Simulation summary

crystal & symmetry & case & functional & remark & result \\
\hline
cubic CuIrRhSi & #216 & neutral vacancy on the silicon sublattice, 32-atom cell & r2SCAN+SOC & doubtful: the average over energy may be far from the value at the Fermi level itself, and can even change the other way & N(E) within ~0.4 eV of EF 0.662 states/eV per atom \\
monoclinic Ge5Sn & #11 & - & DFT-r2SCAN & - & N(E) within ~0.4 eV of EF 0.046 states/eV per atom \\
monoclinic GaLa4Sb & #15 & - & DFT-r2SCAN & - & N(E) within ~0.4 eV of EF 1.000 states/eV per atom \\
Sr3Mg3In8 & Immm & Y substituting for Sr (17-fold site), 16.7% Y & DFT-PBEsol & - & N(E) within ~0.4 eV of EF 0.373 states/eV per atom \\
trigonal Co3Ru & #164 & - & DFT-r2SCAN & - & total magnetic moment per atom 1.33 μB per atom \\
orthorhombic Mo2S8TaV & #25 & bismuth incorporated on the molybdenum sublattice (site 2 of 2), 1 in 4 & optB88-vdW & - & N(E) within ~0.4 eV of EF 0.457 states/eV per atom \\
Y3CTe & Cmcm & - & PET-MAD-S 1.6 (machine-learned potential) & - & Voigt–Reuss–Hill shear modulus 48.43 GPa; VRH-averaged elastic modulus E 115.8 GPa; Poisson's ratio νH in the Hill approximation 0.196; longitudinal sound speed in the polycrystalline material 4.724 km s⁻¹; polycrystalline transverse sound velocity 2.905 km s⁻¹; θD^el 333.1 K \\
tetragonal EuKNaNbO5 & #129 & (100) slab, 8.5 Å film & MACE-MPA-0+D3(BJ) (machine-learned potential) & - & specific surface energy 1.04 J/m2 \\